Calculated properties

[PET-OMAD-S (machine-learned potential)] SnIn3Au2 [R3m, no. 160], +1.5% [1-100] uniaxial strain: energy relative to the unstrained structure = 0.529 meV per atom, longitudinal stress in uniaxial tension (+) or compression (−) = 0.485 GPa
[PET-MAD-S 1.6 (machine-learned potential)] FeB-type TiSi [Pnma, no. 62], +3% [100] uniaxial strain: energy relative to the unstrained structure = 7.027 meV per atom, longitudinal stress in uniaxial tension (+) or compression (−) = 5.099 GPa
[SevenNet-l3i5 (machine-learned potential)] epsilon-FeSi [P213, no. 198], +1.6% biaxial strain parallel to (001), zero out-of-plane strain: energy relative to the unstrained structure = 6.673 meV per atom, half-trace of the in-plane stress tensor (compression negative) = 5.888 GPa
[DFT-PBEsol] cubic TiSrO3 [Pm-3m, no. 221], -1.6% [111] uniaxial strain: energy relative to the unstrained structure = 2.845 meV per atom, longitudinal stress in uniaxial tension (+) or compression (−) = -4.663 GPa
[GFN1-xTB (tight binding)] MoWSe4, ultrathin sheet, uniaxially strained in-plane by +3.6%, normal to a shortest lattice vector: energy relative to the unstrained structure = 10.54 meV per atom, in-plane uniaxial stress (+ tensile, − compressive) = 2.820 N/m
[DFT (LDA)] HgCdSeTe [P3m1, no. 156], strained +4.5% in shear between [0001] and [11-20]: energy relative to the unstrained structure = 2.295 meV per atom, shear stress τ = 0.535 GPa
[PET-OMAD-S (machine-learned potential)] TiSiO4 [P-6m2], +1% uniaxial strain along [1-100]: energy relative to the unstrained structure = 0.455 meV per atom, longitudinal stress in uniaxial tension (+) or compression (−) = 0.743 GPa
[DFT-PBE] Pb2SSe, ultrathin sheet, uniaxially strained in-plane by +2%, normal to a shortest lattice vector, remaining dimensions unchanged: energy relative to the unstrained structure = 1.721 meV per atom, in-plane uniaxial stress (+ tensile, − compressive) = 0.545 N/m
[PET-MAD-S 1.6 (machine-learned potential)] WHfO4 [P21, no. 4], +1.5% isotropic strain within the (001) plane: energy relative to the unstrained structure = 5.899 meV per atom, half-trace of the in-plane stress tensor (compression negative) = 5.793 GPa
[rigid-ion Morse (force field)] AlCuO2 [I-42d, no. 122], +2.4% biaxial strain parallel to (001), zero out-of-plane strain: energy relative to the unstrained structure = 12.45 meV per atom, half-trace of the in-plane stress tensor (compression negative) = 8.346 GPa
[GFN1-xTB (tight binding)] AlGa3N4 [Pm, no. 6], +2.4% [010] uniaxial strain: energy relative to the unstrained structure = 3.242 meV per atom, longitudinal stress in uniaxial tension (+) or compression (−) = 3.369 GPa
[DFT-PBE] HfSnO4 [Cmmm], +0.5% biaxial strain in the (001) plane: energy relative to the unstrained structure = 0.525 meV per atom, half-trace of the in-plane stress tensor (compression negative) = 1.605 GPa
[DFT (LDA)] MoWS2Te2 [P-6m2, no. 187], +1.6% biaxial strain parallel to (10-10), zero out-of-plane strain: energy relative to the unstrained structure = 3.533 meV per atom, half-trace of the in-plane stress tensor (compression negative) = 1.948 GPa
[DFT-PBEsol] Sb2Se2Te, ultrathin sheet, biaxially strained in plane by +1.5%: energy relative to the unstrained structure = 3.481 meV per atom, average in-plane stress (tensile positive) = 1.290 N/m
[rigid-ion Morse (force field)] SnSiO4 [Cc, no. 9], uniaxial ε_[010] = +2.4%, ε_⊥ = 0 (remark: doubtful: it relaxed to a cell whose proportions differ from the given one's by over 8%): energy relative to the unstrained structure = 2.433 meV per atom, longitudinal stress in uniaxial tension (+) or compression (−) = 1.941 GPa
[DFT-PBE] Sc4Y3N7 [C2/m, no. 12], -2.4% isotropic strain within the (001) plane (remark: doubtful): energy relative to the unstrained structure = 19.77 meV per atom
[MACE-MPA-0 (machine-learned potential)] Fe2Pt2Co3 [I4/mmm], +3% biaxial strain in the (100) plane, other dimensions held: energy relative to the unstrained structure = 31.19 meV per atom, half-trace of the in-plane stress tensor (compression negative) = 12.13 GPa
[DFT-PBE] K2TaNbO6 [P4mm], +1.6% biaxial strain in the (001) plane: energy relative to the unstrained structure = 7.207 meV per atom, half-trace of the in-plane stress tensor (compression negative) = 5.610 GPa
[PET-MAD-S 1.6 (machine-learned potential)] wurtzite SiGe [P63mc], +2% uniaxial strain along [1-100], other dimensions held: energy relative to the unstrained structure = 3.823 meV per atom, longitudinal stress in uniaxial tension (+) or compression (−) = 2.848 GPa
[Stillinger-Weber (force field)] Zn6S5Se [P3m1, no. 156], -2% isotropic strain within the (0001) plane: energy relative to the unstrained structure = 6.489 meV per atom, half-trace of the in-plane stress tensor (compression negative) = -2.794 GPa
[DFT-PBE] RuHfSr2O6 [P4/mmm, no. 123], +3% biaxial strain parallel to (110), zero out-of-plane strain (remark: doubtful): energy relative to the unstrained structure = 27.79 meV per atom
[DFT-PBE] Sn3SiO8 [R-3], +3% biaxial strain in the (10-10) plane (remark: doubtful): energy relative to the unstrained structure = 20.42 meV per atom
[SevenNet-l3i5+D3(BJ) (machine-learned potential)] Ga6SeS5 [Cm, no. 8], +2% isotropic strain within the (100) plane: energy relative to the unstrained structure = 2.889 meV per atom, half-trace of the in-plane stress tensor (compression negative) = 1.027 GPa
[PET-OMat-S (machine-learned potential)] VTiNb2O8 [C2/m, no. 12], strained +1.5% in shear between [010] and [001]: energy relative to the unstrained structure = 0.546 meV per atom, shear stress τ = 1.027 GPa